rutile-structured TiO2 with 1 erbium substituted for titanium and 1 interstitially incorporated hydrogen per 8 formula units (stress-free P1 phase, most stable arrangement tested, ideal rutile frame with a ≤ b, single-domain state at fixed strain and 0 K) was studied in r2SCAN+rVV10 with PBEsol's Born charges and ε∞ (remark: this method missed its lab check; the cell is polar, so this may be a frozen ferroelectric's response; undoped rutile TiO2 comes out much too soft), where its lowest principal static permittivity equals 31.6, its middle principal static permittivity equals 73.3 and its highest principal static permittivity equals 105.

Within DFT (PBEsol), BaTiO3 (perovskite, 8 f.u.) with 1 Al-for-Ti and 1 Ta-for-Ti substitutions (lowest-energy config. found, zero-stress cell, s.g. Cm, pc axes a ≤ b ≤ c, monodomain, const. strain, 0 K) (remark: the same calculation in r2SCAN+rVV10 missed its lab check; the cell is polar, so this may be a frozen ferroelectric's response) is found to have a lowest principal static permittivity of 42.5, a middle principal static permittivity of 73.2 and a highest principal static permittivity of 78.6.

SrZrO3 with the perovskite structure (monodomain (001) epilayer at 0 K, 0% equibiaxial strain, Pnma, pseudocubic a ≤ b, fixed-strain boundary conditions) was studied in r2SCAN+rVV10 with PBEsol's Born charges and ε∞ (remark: not checked against measurements), where its lowest principal static permittivity equals 31.6, its middle principal static permittivity equals 35.2 and its highest principal static permittivity equals 37.0.

Within DFT (LDA), rutile TiO2 codoped with 1 Mg_Ti and 2 F_O per 16 f.u. (lowest arrangement found, stress-free, space group C2/m, the ideal rutile cell's axes a ≤ b, single domain at 0 K and fixed strain) (remark: the same calculation in r2SCAN+rVV10 missed its lab check; functionals disagree over twofold along one direction; functionals disagree on whether it's polar; the soft mode is very sensitive to the pseudopotentials; undoped rutile TiO2 comes out much too soft) is found to have a lowest principal static permittivity of 135, a middle principal static permittivity of 142 and a highest principal static permittivity of 292.

oxygen-deficient Bi-doped rutile TiO2 (2 Ti-site Bi and 1 O vacancy in 8 f.u.) (stress-free monoclinic cell (Cm), most stable ordering examined, axes of the rutile prototype with a ≤ b, constant-strain values for one domain at 0 K) was studied in r2SCAN+rVV10 with PBEsol's Born charges and ε∞ (remark: this method missed its lab check; the cell is polar, so this may be a frozen ferroelectric's response; undoped rutile TiO2 comes out much too soft), where its lowest principal static permittivity equals 20.6, its middle principal static permittivity equals 40.0 and its highest principal static permittivity equals 43.5.

Within r2SCAN+rVV10 with PBEsol's Born charges and ε∞, a periodic stack of TiO2 and ZrO2 (110) layers sharing one rutile lattice (1 and 1 cation planes in turn, stress-free, space group Pc, the ideal rutile cell's axes a ≤ b, single domain at 0 K and fixed strain) (remark: this method missed its lab check; the cell is polar, so this may be a frozen ferroelectric's response; undoped rutile TiO2 comes out much too soft) is found to have a lowest principal static permittivity of 32.1, a middle principal static permittivity of 52.1 and a highest principal static permittivity of 98.4.

Within DFT (PBEsol), TiO2 (anatase, 8 f.u.) with Ti partially replaced by 2 Y and 1 W (stress-free P1 cell, most stable atomic arrangement found, axes from the ideal anatase lattice (a ≤ b), evaluated for a single domain at 0 K with strain clamped) (remark: the same calculation in r2SCAN+rVV10 missed its lab check; the anatase cell is partly reconstructed; functionals disagree over twofold along one direction; the cell is polar, so this may be a frozen ferroelectric's response) is found to have a lowest principal static permittivity of 16.7, a middle principal static permittivity of 33.5 and a highest principal static permittivity of 41.0.

Within DFT (LDA), rutile TiO2 with 1 Ti replaced by Hf in a supercell of 8 formula units ((110) film clamped to the lattice of RuO2, space group P1, the ideal rutile cell's axes a ≤ b, single domain at 0 K and fixed strain) (remark: the same calculation in r2SCAN+rVV10 missed its lab check; a very soft mode makes the permittivity uncertain normal to the film; functionals disagree on how polar it is; for one orientation of the dopants; the cell is polar, so this may be a frozen ferroelectric's response; undoped rutile TiO2 comes out much too soft) is found to have a lowest principal static permittivity of 225, a middle principal static permittivity of 423 and a highest principal static permittivity of 1070.

Within DFT (PBEsol), rutile TiO2 with 4 Ti replaced by Sn in a supercell of 8 formula units (one quasi-random Cm cell relaxed to zero stress and then held at fixed strain, undistorted rutile axes a ≤ b, single domain at 0 K) (remark: the same calculation in r2SCAN+rVV10 missed its lab check; the cell is polar, so this may be a frozen ferroelectric's response; undoped rutile TiO2 comes out much too soft) is found to have a lowest principal static permittivity of 28.6, a middle principal static permittivity of 45.7 and a highest principal static permittivity of 50.6.

Within DFT (LDA), Ruddlesden-Popper Ba3Ti2O7 ((001) film at 0% biaxial strain, space group Fmm2, the ideal Ruddlesden-Popper cell's axes a ≤ b, single domain at 0 K and fixed strain) (remark: the same calculation in r2SCAN+rVV10 missed its lab check; functionals disagree on how polar it is; the cell is polar, so this may be a frozen ferroelectric's response) is found to have a lowest principal static permittivity of 27.4, a middle principal static permittivity of 196 and a highest principal static permittivity of 314.

oxygen-deficient Al-doped rutile TiO2 (2 Ti-site Al and 1 O vacancy in 16 f.u.) (single-domain (101) thin film coherent with RuO2, at 0 K and constant strain, energetically preferred among sampled configurations, P1 structure, axes of the rutile parent cell) was studied in r2SCAN+rVV10 with PBEsol's Born charges and ε∞ (remark: this method missed its lab check; the rutile cell can't hold a distortion that may lower it; functionals disagree over twofold along one direction; for one orientation of the dopants; the cell is polar, so this may be a frozen ferroelectric's response; undoped rutile TiO2 comes out much too soft), where its lowest principal static permittivity equals 58.5, its middle principal static permittivity equals 95.3 and its highest principal static permittivity equals 398.

perovskite CaTiO3 with 2 substitutional Ga_Ti and 1 V_O in 8 formula units (lowest-energy config. found, stress = 0, SG Pm, pseudocubic a ≤ b ≤ c, single domain, 0 K, const. strain) was studied in r2SCAN+rVV10 with PBEsol's Born charges and ε∞ (remark: this method missed its lab check; functionals disagree over twofold along one direction; the cell is polar, so this may be a frozen ferroelectric's response; r2SCAN+rVV10 overestimates undoped CaTiO3's permittivity), where its lowest principal static permittivity equals 75.7, its middle principal static permittivity equals 82.1 and its highest principal static permittivity equals 197.